Computed values

- Ru(0001) surface with a 1/4 ML p(2×2) oxygen adlayer in hcp hollow sites, surface Ru atom (bonded to 9 Ru, and to Cl of the adsorbate; 1.2 Å below the adsorbate-free surface's top heavy atom) beside intact adsorbed WOCl4, surface concentration Γ = 0.99 nm⁻²: r²SCAN ΔSCF on r²SCAN+rVV10 geometries (remark: its lab check passed, but had no case like this; at best metastable, as a reacted form is lower) core-level Ru 3d5/2 binding energy (from the Fermi level, calibrated to one measured line) 279.63 eV, core-level Ru 3d5/2 binding-energy shift (relative to the substrate's own line) -0.36 eV, initial-state part of the Ru 3d5/2 shift (relative to the substrate's own line) -0.30 eV, final-state (screening) part of the Ru 3d5/2 shift (relative to the substrate's own line) -0.06 eV